First-principles data

AlBAs2 in R3m, S at the As position (SAs) (next to 1 B), 1 out of 14 by GGA-PBE (remark: doubtful: it includes the strain energy of another functional's geometry) → substitutional energy -0.51 eV
Al4TaNb3O16 in Immm by MACE-MPA-0 (machine-learned potential) → bulk elastic modulus 198 GPa
ZnGeBr6 in R3, 2D form, 1 monolayer by PET-MAD-S 1.6+D3(BJ) (machine-learned potential) → ΔH_f -0.84 eV atom⁻¹
H2CdO2 in P-3m1, sheet, 2 layers by HSE06@PBE → IP 5.63 eV